compound, case, theory, remark, ¹⁷O quadrupole coupling constant (C_Q) [MHz]
amorphous InGaZnO4 quenched at 3 K/ps, "O atom (bonded to 1 In, 1 Ga and 1 Zn; 3.38 Å from the defect) at interstitial H (charge +1; as a hydroxyl; nearest metals Zn at 2.5 Å, Zn at 2.6 Å, In at 2.7 Å, Zn at 2.9 Å and Zn at 3.0 Å)", LAK on r2SCAN geometries, such values missed their lab check; a learned potential made the glass, 3.16
amorphous In-Ga-Zn-O (In:Ga:Zn = 2:1:2), "O atom (bonded to 2 In and 2 Zn; 3.17 Å from the defect) at an O vacancy holding one H (charge +1; as H on metal; the missing O was bonded to 1 In, 1 Ga and 1 Zn; nearest metals Ga at 1.6 Å, Zn at 2.0 Å, In at 2.4 Å, Zn at 3.5 Å and Zn at 3.7 Å)", HSE06 on r2SCAN geometries, "such values missed their lab check; a learned potential made the glass; the sign means little, as η is near 1", 1.83